First-principles data

HISS run on Hf-site La near the a-HfO2/a-InGaZn4O7 interface, interface 1, depth 0.8 Å into a-HfO2, 5 oxygen neighbors (remark: one site in one model; involves a charge at which the stack's own anions bond to each other; the same calculation in HSE06 missed its lab check) finished: ε(+1/-1) − E_VBM, a-InGaZn4O7 = 2.28 eV
DFT-PBEsol run on isolated Al adatom at the B-type step (triangular microfacet) on Os(0001) finished: energy change on moving from the terrace to the foot of the step = -0.799 eV
DFT-r2SCAN run on amorphous In-Ga-Zn oxide (In:Ga:Zn = 2:1:2), O atom (bonded to 1 Ga and 3 Zn; 3.43 Å from the defect) at an O vacancy (charge +2; the missing O was bonded to 1 In, 1 Ga and 2 Zn; nearest metals Ga at 2.1 Å, Zn at 2.4 Å, In at 2.6 Å, Zn at 2.8 Å and In at 3.1 Å) (remark: not checked against measurements; a learned potential made the glass; includes a lasting rearrangement of the glass; without the cell's charged background, about 0.2 eV higher per unit of positive charge; with the core hole its sign may differ) finished: initial-state chemical shift of the O 1s binding energy from its mean in the defect-free film = 0.15 eV, initial-state oxygen 1s core-electron binding energy minus that of the same atom without the defect = 0.15 eV
harmonic transition-state theory on optB88-vdW//rev-vdW-DF2 run on the reaction SiH3CH3* → CH3* + SiH3* on Si-terminated tetragonal MoSi2(112) precovered with 16.9 F per nm², 1.24 nm² cell (remark: the same calculation in rev-vdW-DF2 missed its lab check on clean surfaces' barriers; the layer has a lower arrangement that the search missed; the surface itself rearranges; the layer rearranges into a higher form than its reference, and a lower one may exist; may include a further rebuilding of the surface) finished: log10 of the reactive uptake coefficient at 300 °C, excluding site blocking by the layer = -31.8
ωB97M-V/SMD//B3LYP-D4 run on cleavage of SiH2(SiH3)-H at the Si-H bond by HF2⁻ in the presence of NH4⁺ in aqueous solution, as a model of silicon, associative reaction path, 1 M etchant as a preformed complex, 3 added explicit waters (remark: this method missed its lab check) finished: activation free energy at 25 °C (largest rise from the reactants or any earlier minimum) = 76.0 kJ mol⁻¹, log10(k_Eyring/s⁻¹) per bond at 25 °C with 1 mol/L pre-associated etchant = -0.5
ωB97X-D3(BJ) run on protolytic elimination of CH4 from Pt(CH3)2(CO)2 + CH3CH2OH to form Pt(CH3CH2O)(CH3)(CO)2 in the gas phase finished: Pt-O distance (new bond, first product) = 1.97 Å, Mayer's bond order for the new platinum-oxygen bond in the first-listed product = 0.71, Hirshfeld stockholder charge on the first product's platinum atom = 0.33 e, interatomic distance R(H-C) of the newly created bond in the second product = 1.10 Å, Mayer bond order (MBO) of the newly formed H–C bond in the second product = 1.00
transition-state theory with Eckart tunneling on r2SCAN-D4//ωB97X-D3(BJ) run on gas-phase protolysis NiCp2 + CH3C(O)OH → Ni(CH3C(O)O)Cp + CpH (remark: the same calculation in ωB97M-V missed its lab check on rates) finished: decadic logarithm of the reaction rate constant in cm³ per molecule per second at 100 °C in the high-pressure limit = -20.5, decadic logarithm of the reaction rate constant in cm³ per molecule per second at 200 °C in the high-pressure limit = -19.1, decadic logarithm of the reaction rate constant in cm³ per molecule per second at 300 °C in the high-pressure limit = -18.2, decadic logarithm of the reaction rate constant in cm³ per molecule per second at 400 °C in the high-pressure limit = -17.5
PBEsol ΔSCF on r2SCAN+rVV10 geometries run on hydroxylated m-HfO2(-111) slab with 2.3 singly coordinated and 2.3 bridge-bonded OH groups per nm² of surface, O atom (in COS; bonded to C, and to Hf of the surface; accepting an H bond from O) of reacted COS (turned into CHO2S (with OH from the slab, on Hf)), surface coverage 0.76 nm⁻² (remark: not checked against measurements; other products may be lower) finished: O 1s binding energy shift relative to O bonded to C in gas-phase COS = -2.90 eV
transition-state theory on HSE06-D3(BJ)//r2SCAN+rVV10 with a CCSD(T) cluster correction run on α-cristobalite SiO2(101) with a surface NH2 density of 4.9 nm⁻², etch step (*O)3Si(NH2) + H2O(g) → (*O)2Si(NH2)(OH) + *OH (H2O breaking the Si-O back bond), computational cell spanning 1.63 nm² in the surface plane (remark: r2SCAN+rVV10 missed its lab check on barriers; the surface is metastable, as it has a lower form) finished: decadic logarithm of the barrier-crossing frequency per vacant site in s⁻¹ from the gas at 1 Torr and 25 °C = -21.7, decadic logarithm of the barrier-crossing frequency per vacant site in s⁻¹ from the gas at 1 Torr and 250 °C = -11.6, decadic logarithm of the barrier-crossing frequency per vacant site in s⁻¹ from the gas at 1 Torr and 600 °C = -6.2, log10 of the rate constant in s⁻¹ for reaction from the adsorbed state at 25 °C = -18.5, log10 of the rate constant in s⁻¹ for reaction from the adsorbed state at 250 °C = -5.7, log10 of the rate constant in s⁻¹ for reaction from the adsorbed state at 600 °C = 1.1
LAK ΔSCF on r2SCAN geometries run on In-Ga-Zn oxide (amorphous, 2:1:3 metal atomic ratio), O atom (neighbours Zn at 1.94 Å (which has 4 O), Zn at 1.97 Å (4 O), In at 2.08 Å (5 O), Zn at 2.47 Å (5 O); 3.86 Å from the defect) at an O vacancy (charge +2; the missing O was bonded to 1 In and 3 Zn; nearest metals Zn at 1.9 Å, Zn at 2.1 Å, In at 2.5 Å, Zn at 2.6 Å and Zn at 3.1 Å) (remark: not checked against measurements; a learned potential made the glass; without the cell's charged background, about 0.2 eV higher per unit of positive charge) finished: core-electron binding energy shift ΔCEBE of O 1s from the O mean in the defect-free film = -0.61 eV
detailed balance with unit sticking on optB88-vdW//rev-vdW-DF2 run on Rh(cod)Cp adsorbed on Rh(100), cod: 1,5-cyclooctadiene (remark: the same calculation in rev-vdW-DF2 missed its lab check on binding energies) finished: log10 of the thermal desorption rate constant k_des in s⁻¹ at 200 °C = -3.2, log10 of the thermal desorption rate constant k_des in s⁻¹ at 300 °C = 0.4, log10 of the thermal desorption rate constant k_des in s⁻¹ at 400 °C = 2.9
DFT-HSE06 run on 4H-silicon carbide, hydrogen at an interstitial site neighboring gallium incorporated on the silicon sublattice, lowest-energy configuration for each charge state (remark: the pair may not be bound; its two charges lie on unlike sites or axes; not checked against measurements) finished: (2-/0) transition level above the valence band = 2.58 eV, pressure derivative of the (0/-2) level position above the valence-band maximum = 0 meV/GPa, pressure derivative of the (0/-2) level depth below the conduction-band minimum = 2 meV/GPa